{"formula": "HfO2", "case": "recoiling O atom, monoclinic baddeleyite structure, axes a < b < c, β = 99°, bonded to 3 Hf, 192-atom cell at 0 K, kicked along [1 -0.98 0.34], 17° from pointing at a bonded neighbour, on a line that passes 0.6 Å from the Hf atom 2.0 Å ahead, one trajectory after a recoil of 42.8 eV", "xc": "HSE06 on r2SCAN geometries", "remark": "not checked against measurements; the pseudopotentials are a few % off in the closest collision", "trajectory's peak potential energy above that of the defect-free crystal [eV]": 31.73}
{"formula": "free-standing rutile (P42/mnm) TiO2(100) slab with 6 cation layers", "case": "2×2 (54 Å²), 1×[O ⟶ 2 Cl] on each face", "xc": "r2SCAN+rVV10", "remark": "not checked against measurements", "effective CN in cation plane 1, numbered from the surface inward and averaged over both faces": 4.6, "effective CN in cation plane 2, numbered from the surface inward and averaged over both faces": 5.65, "effective CN in cation plane 3, numbered from the surface inward and averaged over both faces": 5.75}
{"formula": "MgO", "case": "N–N complex (N_O–N_O), charge +2, spin 1, about D2h symmetry, nucleus: Mg with 4 O at 1.91 to 2.17 Å and 2 N at 2.01 to 2.03 Å, 2.01 Å from the atom with the most spin, mean of 2 alike", "xc": "DD-PBE0 on HSE06 geometries", "remark": "the isotropic part lacks core polarization", "²⁵Mg isotropic hyperfine coupling constant [MHz]": 3.77, "b(²⁵Mg) = (A∥ − a)/2 [MHz]": -0.51}
{"formula": "Si2H6 adsorbed on Mo(321) precovered with 6.3 I per nm²", "case": "1.11 nm² cell", "xc": "rev-vdW-DF2", "remark": "the layer rearranges into a higher form than its reference, and a lower one may exist; an adsorbate has partly split; an adsorbed state may be short-lived; it may split as it lands", "q_Bader(ads) [e]": -0.88, "change in work function due to adsorption [eV]": -0.02, "highest adsorbate normal-mode frequency (harmonic approximation) [cm^-1]": 2092}
{"formula": "the reaction cyclo[CH(SiI3)CHCHCHCH]* → cyclo[CH(SiI2)CHCHCHCH]* + I* on Si/Ti-terminated C54-TiSi2(131) (axes a < b < c)", "xc": "rev-vdW-DF2", "remark": "this method missed its lab check; close to its periodic image, so may depend on the cell's size; it probably has a faster way to split", "forward barrier E_a,fwd, referenced to the adsorbed reactant [eV]": 0.09, "TS energy vs. gas-phase reactant [eV]": -2.30}
{"formula": "[Ti(C2O4)(H2O)4]⁺ in aqueous solution", "case": "octahedral, doublet, ligand bound by 2 carboxyl O; ligand, in any protonation state: oxalate", "xc": "B3LYP-D4/C-PCM with 12 explicit outer waters", "average bond distance between Ti and the carboxyl O of the ligand [Å]": 2.048, "average Ti–O_w bond distance [Å]": 2.070, "number of hydrogen bonds donated to outer-sphere water molecules": 8, "number of hydrogen bonds accepted from outer-sphere water molecules": 4}
{"formula": "Na dissolved interstitially in amorphous silicon nitride SiN:H with 20% H", "case": "charge q = +1, average of all cells", "xc": "r2SCAN meta-GGA", "remark": "the glass is a bond-switching model", "transition-state strain energy of the glass matrix for migration [eV]": 0.64}
{"formula": "Si(100)-(2×1), with one Cl on each dimer atom", "case": "etch step Cl(g) → Cl (on its neighbour Si), with none of the surface's bonds parted (the first reaction of Cl• near the Si-Si back bond of (*O)(*Si)(*SiCl)SiCl; O inserted in one of its back bonds), 1.18 nm² cell", "xc": "HSE06-D3(BJ)//r2SCAN+rVV10", "remark": "this method missed its lab check on barriers; a structure isn't fully relaxed; another bond may react more easily; its electronic state is in doubt; semilocal DFT tends to lower or remove radicals' barriers; the etchant has already bound at the start; the path was followed in a higher electronic state; the saddle covers only part of the step; the saddle may be that of another motion", "reverse reaction barrier [eV]": 0.25}
{"formula": "ordered Hf0.5Zr0.5O2", "sg": "Pc, #7", "case": "F–Ga complex (F_O–Ga_Hf), polar orthorhombic phase, Hf and Zr in alternate (001) planes, charge -1, spin 1/2, on the O site with 2 Hf and 1 Zr at a mean 2.11 Å, about C1 symmetry, nucleus: Zr with 7 O at 2.01 to 2.30 Å, 3.45 Å from the atom with the most spin", "xc": "HSE06 hybrid DFT", "remark": "this charge is never the stable one", "Voronoi spin population of the atom [electrons]": 0.010, "atomic s spin population ρ_s (PAW sphere) [electrons]": 0.001, "integrated d spin density inside the atomic PAW sphere [electrons]": 0.007}
{"formula": "splitting of the germanium model compound Ge(GeH3)(OH)2-GeH3 at the Ge-Ge bond by the OH⁻ anion in water", "case": "associative pathway, 6 additional explicit waters, etchant concentration 1 mol/L", "xc": "LC-ωPBE-D3(BJ)/SMD//B3LYP-D4", "remark": "this method missed its lab check; ωB97M-V's barriers for Ge and SiGe are far above those from measured etch rates", "ΔG‡ at 25 °C (maximum rise in G from the reactants or any prior minimum) [kJ mol⁻¹]": 74.3, "log10 of the per-bond transition state theory rate in s⁻¹ at 25 °C in 1 M etchant": -0.2}
{"formula": "c-BN", "case": "C–Mg complex (C_B–Mg_B), charge state -2", "xc": "r2SCAN meta-GGA", "N Bader charge (one atom, 3.0 Å from the defect center) [e]": -2.22, "B Bader charge (one atom, 3.0 Å from the defect center) [e]": 2.20, "N Bader charge (one atom, 3.5 Å from the defect center) [e]": -2.23, "N Bader charge (one atom, 4.7 Å from the defect center) [e]": -2.16}
{"formula": "amorphous oxide of In and Zn in the atomic ratio 1:2", "case": "Zn atom (bonded to 4 O; 3.78 Å from the defect) at two interstitial H from a split H2 (charge 0; as one H on metal and a hydroxyl; the metals nearest to either H are Zn at 1.6 Å, Zn at 2.4 Å, Zn at 2.4 Å, Zn at 2.5 Å and In at 2.6 Å)", "xc": "LAK on r2SCAN geometries", "remark": "such values missed their lab check; a learned potential made the glass", "⁶⁷Zn quadrupolar coupling constant C_Q [MHz]": 37.4}
{"formula": "a-InGaZnO (In:Ga:Zn = 1:2:1)", "case": "12 non-hydroxyl O atoms (those within 4 Å of the defect) at interstitial H (charge +1; as a hydroxyl; nearest metals Ga at 2.4 Å, Zn at 2.6 Å, Ga at 2.7 Å, Ga at 3.3 Å and In at 3.4 Å)", "xc": "r2SCAN meta-GGA", "remark": "not checked against measurements; a learned potential made the glass; without the cell's charged background, about 0.2 eV higher per unit of positive charge", "initial-state ⟨E_B(defect) − E_B(no defect)⟩ for the O 1s level of the same atoms [eV]": 0.12}
{"formula": "Ti-O bond breaking by HF2⁻(aq) in TiO2 modeled as a Ti(OH)F2-OTi(OH)3 cluster", "case": "microsolvated by 3 extra waters, 1 mol/L etchant, metal binds the entering ligand first", "xc": "ωB97M-V/C-PCM//B3LYP-D4", "remark": "this method missed its lab check; includes the metal's uptake of water; the metal may hold too few waters; forms with a further bridge, which can be much lower, were left out", "IM3 free energy (ΔG) measured from the separate reactants at 25 °C with a new group other than water attached to the metal before bond cleavage [kJ mol⁻¹]": -79.1, "relative Gibbs energy of TS4 (Ti-O bond breaking, 25 °C, separated reactants set to zero) [kJ mol⁻¹]": -41.9, "free energy of the product complex with respect to the isolated reactants at 25 °C [kJ mol⁻¹]": -72.8}
{"formula": "pristine Cu(111)", "case": "S atom (bonded to 4 F, and to Cu of the surface) of intact adsorbed SF4, adsorbed at a surface density of 1.14 × 10¹⁴ per cm²", "xc": "PBEsol ΔSCF on r2SCAN+rVV10 geometries", "remark": "its lab check passed, but had no case like this", "S 2p3/2 binding energy (referenced to the Fermi level, calibrated to one measured line) [eV]": 167.68}
{"formula": "Sn diffusion along the Σ5(210)[001] STGB in fcc Rh", "xc": "r2SCAN meta-GGA", "remark": "this method missed its lab check", "relative stability of substitutional Sn (energy above the lowest-energy Sn state there) [eV]": 0.00, "excess energy of the Sn_Rh–V_Rh defect complex over the most favorable Sn state there [eV]": 0.42, "relative stability of the Sn interstitial/interstitialcy (energy above the lowest-energy Sn state there) [eV]": 1.11}
{"formula": "low quartz (SiO2)", "case": "substitutional Te on the O site, defect charge +1, electron spin 1/2, point symmetry ~C1", "xc": "DD-PBE0 on HSE06 geometries", "total net spin on oxygen atoms [electrons]": 0.20, "total net spin on silicon atoms [electrons]": 0.00, "total net spin on tellurium atoms [electrons]": 0.79}
{"formula": "a-InGaZnO (In:Ga:Zn = 2:1:1)", "case": "O atom (neighbours In at 2.07 Å (which has 5 O), In at 2.13 Å (6 O), In at 2.24 Å (6 O), In at 2.29 Å (5 O)), defect-free, melt-quenched sample 5, broadened by 1 eV, energy scale aligned to the experimental peak of ZnO", "xc": "r2SCAN with a full core hole", "remark": "such values missed their lab check; a learned potential made the glass", "leading-edge position of the O K-edge XAS at σ_abs = 0.25 Mb [eV]": 531.62, "O K-edge XAS centroid (528–548 eV) [eV]": 538.40, "O K-edge NEXAFS peak position (1st of 2) [eV]": 533.1, "energy of the 2nd of 2 maxima in the oxygen K-edge X-ray absorption spectrum [eV]": 538.7}
{"formula": "wurtzite CdS (P63mc) with Br on 2.78% of the S sites (5.5×10²⁰ cm⁻³)", "case": "periodic array of neutral dopants, at the undoped r2SCAN+rVV10 lattice, no spin-orbit coupling", "xc": "TASK on r2SCAN geometries", "remark": "not checked against measurements", "E_F − E_CBM [eV]": 0.818}
{"formula": "Zn2SnO4 (P4122) with 6.25% of the Zn sites occupied by Zr (1.5×10²¹ cm⁻³)", "case": "ordered array of neutral impurities, 6 nearest-neighbor O, pure host's r2SCAN lattice, local symmetry 2, spin-orbit coupling neglected", "xc": "r2SCAN meta-GGA", "remark": "not checked against measurements; another form is close in energy, and other methods may prefer it", "mean energy of the Zr d level in the conduction band relative to the VBM [eV]": 4.72, "lower edge of the Zr d level in the conduction band relative to the VBM [eV]": 4.25, "top of the Zr d states in the conduction band, measured from the valence band maximum [eV]": 5.06, "proportion of states occupied in the conduction-band Zr d level [%]": 0.0, "Zr contribution to the Zr d-derived level in the conduction band [%]": 57}
{"formula": "SiF3(SiH2CH3) + HF → SiH3(CH3) + SiF4 (in water)", "case": "1 M in pure H2O, no dissociation, no explicit solvent waters", "xc": "ωB97M-V/C-PCM//B3LYP-D4", "remark": "checked against only a few measurements", "Gibbs free energy of reaction at 25 °C [kJ mol⁻¹]": -132.8}
{"formula": "amorphous oxide of Ga and Zn in the atomic ratio 5:1", "case": "O atom (bonded to 2 Ga and 1 Zn; 3.11 Å from the defect) at interstitial H (charge -1; as H on metal; nearest metals Ga at 1.6 Å, Ga at 2.3 Å, Ga at 2.6 Å, Ga at 3.0 Å and Ga at 3.2 Å)", "xc": "HSE06 on r2SCAN geometries", "remark": "such values missed their lab check; a learned potential made the glass; usually not the lowest form at this charge", "¹⁷O QCC (C_Q) [MHz]": 4.34}
{"formula": "the reaction Ta(CH3)NCl2* → TaNCl2* + CH3* on N-terminated ε-TaN(10-11)", "xc": "rev-vdW-DF2", "remark": "this method missed its lab check; an earlier saddle may be higher", "forward barrier E_a,fwd, referenced to the adsorbed reactant [eV]": 0.49}
{"formula": "Ti2N", "sg": "P42/mnm", "case": "Ar trapped at a vacancy of Ti, Ar next to 4 N and 5 Ti", "xc": "r2SCAN meta-GGA", "closest Ar-N contact [Å]": 2.43, "closest Ar-Ti contact [Å]": 2.53, "Ar offset from the closest perfect-lattice Ti position (a vacancy) [Å]": 1.21}
{"formula": "zinc-blende GaAs", "sg": "F-43m", "case": "vanadium (V, which isn't a vacancy) on Ga's site, charge -1, spin 3/2, about C3v symmetry, nucleus: Ga with 4 As at 2.44 to 2.47 Å, 3.98 Å from the atom with the most spin, mean of 6 alike", "xc": "HSE06 hybrid DFT", "Voronoi spin population of the atom [electrons]": 0.009, "atomic s spin population ρ_s (PAW sphere) [electrons]": 0.005, "p-projected spin magnetization within the atom's PAW sphere [electrons]": 0.005, "integrated d spin density inside the atomic PAW sphere [electrons]": -0.001}
{"formula": "monoclinic ZrO2", "sg": "P2_1/c, #14", "case": "substitutional Sn on the Zr site, M_tot = 0 μ_B at q = 0, M_tot = 1 μ_B at q = -1", "xc": "DD-r2SCAN", "remark": "one charge is never the lowest (negative U); from an extrapolated curve; such values missed their lab check", "structural relaxation energy of the q = -1 state from the atomic positions of the q = 0 state [eV]": 0.93, "Huang–Rhys factor on the q = -1 potential energy surface, starting from the q = 0 structure": 19}
{"formula": "amorphous In2O3", "case": "In atom (bonded to 6 O; 3.04 Å from the defect) at an O vacancy holding one H (charge +1; as H on metal; the missing O was bonded to 4 In; nearest metals In at 2.3 Å, In at 2.4 Å, In at 2.5 Å, In at 2.5 Å and In at 3.0 Å)", "xc": "r2SCAN meta-GGA", "remark": "not checked against measurements; a learned potential made the glass; without the cell's charged background, about 0.2 eV higher per unit of positive charge; with the core hole its sign may differ", "ΔE_B(In 1s, initial state) with respect to the pristine-film In average [eV]": -0.01, "defect-induced initial-state shift in the In 1s binding energy of the same atom [eV]": 0.11}
{"formula": "amorphous InGaZnO4", "case": "O atom (neighbours Ga at 1.85 Å (which has 4 O), Zn at 1.99 Å (4 O), Zn at 2.00 Å (4 O), In at 2.44 Å (5 O); 1.94 Å from the defect) at an O vacancy (charge +2; the missing O was bonded to 1 In and 2 Zn; nearest metals Zn at 2.0 Å, In at 2.2 Å, Zn at 2.4 Å, Ga at 2.7 Å and Ga at 2.7 Å)", "xc": "r2SCAN meta-GGA", "remark": "such values missed their lab check; a learned potential made the glass", "¹⁷O QCC (C_Q) [MHz]": -1.49, "quadrupolar asymmetry parameter η_Q": 0.40}
{"formula": "beta-Si3N4", "sg": "P6_3/m, #176", "case": "B–Mg complex (B_Si–Mg_Si), lowest-energy configuration for each charge state", "xc": "r2SCAN meta-GGA", "remark": "the supercell may bias an open shell's anisotropy; not checked against measurements", "minimum eigenvalue of the elastic dipole tensor P(q = -2), electron chemical potential at the VBM (positive for a defect that expands the host) [eV]": 1.1, "middle principal elastic dipole moment at charge -2, Fermi level at VBM (sign convention: positive expands the crystal) [eV]": 5.1, "elastic dipole tensor, max. principal value (q = -2, E_F at VBM, > 0 for expansion) [eV]": 9.2}
{"formula": "amorphous In-Ga-Zn oxide (In:Ga:Zn = 1:1:2)", "case": "Ga atom (bonded to 4 O; 3.04 Å from the defect) at an O vacancy holding one H (charge -1; as H on metal; the missing O was bonded to 1 Ga and 2 Zn; nearest metals Zn at 1.6 Å, Ga at 1.7 Å, Zn at 2.1 Å, Zn at 3.2 Å and Ga at 3.3 Å)", "xc": "r2SCAN meta-GGA", "remark": "not checked against measurements; a learned potential made the glass; it may ionize in a larger cell; metals trap two of the electrons, and in HSE06 such forms are almost never as stable as charge +1; without the cell's charged background, about 0.2 eV higher per unit of positive charge; with the core hole its sign may differ", "ΔE_B(Ga 1s, initial state) with respect to the pristine-film Ga average [eV]": -0.17, "defect-induced initial-state shift in the Ga 1s binding energy of the same atom [eV]": 0.04}
{"formula": "Zn2SnO4 (P4122) with substitutional Sb_Sn on 6.25% of Sn sites, 7.7×10²⁰ /cm³", "case": "periodically repeated neutral dopants, lattice constants fixed at the undoped r2SCAN values, no SOC", "xc": "TASK on r2SCAN geometries", "remark": "the same calculation in HSE06 missed its lab check", "optical band gap widening of the undoped host with the same number of electrons in the rigid-band model [eV]": 0.881, "optical effective mass m*_opt from rigidly filling the undoped host's conduction band with as many electrons [m_e]": 0.416, "unscreened Drude plasma frequency of the pure host with equivalent rigid-band electron doping [eV]": 1.60}
{"formula": "the first intermediate in the aqueous cleavage of the Si-Si bond of SiF3-SiH3 (a cluster model of silicon) by HF2⁻ with NH4⁺", "case": "3 further explicit waters, etchant at 1 mol/L, its parts already together, associative path; at this point: adduct", "xc": "B3LYP-D4/C-PCM", "silicon–silicon separation along the bond to the leaving group [Å]": 2.345}